Simulation summary

Task: estimate the r2SCAN, of the electrons alone, at long wavelengths result for Na3CuO2 [Ibam, #72].
Answer: birefringence Δn 0.118 and refr. index 1.883